| Crystal | Space group | System | Method | Remark | Result |
|---|---|---|---|---|---|
| Ga4Cu3YO12 | C2/m | - | r²SCAN | - | ρ 5.37 g/cm³; formation energy ΔE_cp relative to the most competing phases 51 meV per atom; E_coh 4.80 eV atom⁻¹ |
| Al5Ti2Si | I-4m2 | - | r²SCAN | - | ρ 3.56 g/cm³; formation energy ΔE_cp relative to the most competing phases 41 meV per atom; E_coh 4.40 eV atom⁻¹; total DOS at the Fermi energy 0.35 per eV per atom |
| WTiO4 | P21/c | - | r²SCAN | - | average volume per atom 10.9 Å³/atom |
| IrOsLaB2 | Fdd2 | - | GGA-PBE | - | total magnetic moment per atom 0.00 Bohr magnetons per atom |
| TlRbCsCl3 | I4/mmm | - | r²SCAN | - | ρ 4.66 g/cm³; formation energy ΔE_cp relative to the most competing phases 23 meV per atom; E_coh 3.10 eV atom⁻¹ |
| Li2Mn2PN | P4mm | - | r2SCAN+rVV10 | - | E_form -0.58 eV atom⁻¹ |
| Ba2SmIrO6 | Fm-3m | - | GGA-PBE | 4f moments left out | total magnetic moment per atom 0.20 Bohr magnetons per atom |
| Ta3TiHoC5 | R3m | treated as non-magnetic | GGA-PBE | - | average volume per atom 11.7 Å³/atom |
| NaCsO | P4/nmm | - | HSE | - | theoretical energy band gap 2.57 eV |
| CsYZn3Te5 | R3m | - | r²SCAN | - | ρ 5.33 g/cm³; formation energy ΔE_cp relative to the most competing phases 41 meV per atom; E_coh 3.03 eV atom⁻¹ |
| Heusler SnCo2Lu | - | - | r²SCAN | - | largest local moment 1.39 Bohr magnetons; magnetization 0.00 T; modulus of the electron spin polarization P(E_F) 0.0 %; min(E_non-FM) − E_FM -92 meV per magnetic atom |
| PtV3 | Fm-3m | - | GGA-PBE | - | ρ 10.41 g/cm³; E_coh 5.69 eV atom⁻¹; total DOS at the Fermi energy 1.36 per eV per atom |
| GdMgTl2 | P4/mmm | - | r²SCAN | - | ρ 9.68 g/cm³; formation energy ΔE_cp relative to the most competing phases -14 meV per atom; E_coh 2.80 eV atom⁻¹; total DOS at the Fermi energy 0.35 per eV per atom |
| ordered Ta0.5Nb0.5Co2In | P4/mmm | - | r²SCAN | - | theoretical energy band gap 0.00 eV |
| Ga2Yb | P63/mmc | - | GGA-PBE | - | total magnetic moment per atom 0.00 Bohr magnetons per atom |
| V3F10 | C2/m | - | r2SCAN+U | - | ρ 3.18 g/cm³; formation energy ΔE_cp relative to the most competing phases 2 meV per atom |